Simulation summary

Within LDA, Mn3Fe2Pt [P3m1, no. 156] (remark: not the ground state) is found to have a calculated bandgap energy of 0.00 eV.
Within TM, Hf2Nb2WC5 [R3m, no. 160] (+0.8% biaxial strain in the (0001) plane) is found to have a D(E) averaged from about 0.2 eV below to about 0.2 eV above EF of 0.272 states/eV per atom.
Within HSE12s, ordered Sb2S0.5Se2.5 [C2/m, no. 12] is found to have a D(E) averaged from about 0.2 eV below to about 0.2 eV above EF of 0.061 states/eV per atom.
Within HSE06, Sc6Sn2O [P-3m1, no. 164] (remark: doubtful: the average over energy may be far from the value at the Fermi level itself, and can even change the other way) is found to have a D(E) averaged from about 0.2 eV below to about 0.2 eV above EF of 0.765 states/eV per atom.
Within PET-OMat-S (machine-learned potential), ordered MgHfSb0.5As0.5 [Cmcm, no. 63] is found to have a volume per atom of 21.9 Å^3/atom.
ScAl6BN8 [P3m1, no. 156] was studied in SCAN, where its hole conductivity effective mass (directional harmonic mean) equals 0.961 mₑ.
POCl3 [Pmn2_1, no. 31] (at 3 GPa) was studied in evGW@r²SCAN, where its calculated direct band gap equals 9.003 eV and its median optical transition energy equals 14.81 eV.
Ba3Ti2O3S4 [P6_3, no. 173] was studied in r2SCAN, where its heat of formation equals -2.62 eV/atom.
CaFeOS [Cmc2_1, no. 36] (on the lattice of CaCoOS) was studied in r2SCAN, where its mean nearest-neighbour distance equals 2.071 Å and its first-shell ⟨d⟩ at the Fe site equals 1.854 Å.
Within r2SCAN, Pt3Ir2PdNi6 [Pmm2, no. 25] is found to have a D(E) averaged from about 0.4 eV below to about 0.4 eV above EF of 1.118 states/eV per atom, a spin polarization near the Fermi level of -46.11 % and a largest single-site spin moment (m_max) of 0.879 μ_B.
CsReCl6 [R-3m, no. 166] was studied in LDA (remark: doubtful: it includes the strain energy of another functional's geometry), where its heat of formation equals -1.15 eV/atom.
Within HSE06, Li2SiSO6 [R3, no. 146] is found to have an effective mass of electrons of 0.88 mₑ.